Simulation summary

With r²SCAN+rVV10, we obtain for SiP2S6 in R3 a total magnetic moment per atom of 0.0 Bohr magnetons per atom.
With HSE, we obtain for SnWMo2O8 in C2/m an aa component of the lattice thermal conductivity tensor at 300 K (phonon Boltzmann equation, DFT-HSE06) of 26.99 W/mK, a lattice thermal conductivity along the b axis at 300 K from the Boltzmann transport equation with HSE06 of 27.19 W/mK, a c-axis κl at T = 300 K obtained by solving the BTE at the HSE06 level of 15.93 W/mK, a thermal-conductivity-weighted median phonon mean free path at 300 K from HSE06 BTE calculations of 133.6 nm, a mean lattice contribution to the thermal conductivity at 300 K with all elements monoisotopic (Boltzmann equation, HSE06) of 24.06 W/mK and a fractional four-phonon scattering rate Γ4/Γ_tot of heat-carrying phonons at 300 K from the HSE06 Boltzmann transport equation (BTE) of 1.5 %.